First-principles data

r2SCAN run on Zn₁₁NiZr [C2/m] finished: reflectance (450 nm) = 53 %, reflectance (550 nm) = 54 %, reflectance (633 nm) = 54 %, reflectance (650 nm) = 54 %
r2SCAN run on Al₃Hf₂Mg [P6₃/mmc] finished: reflectance (450 nm) = 54 %, reflectance (550 nm) = 56 %, reflectance (633 nm) = 57 %, reflectance (650 nm) = 57 %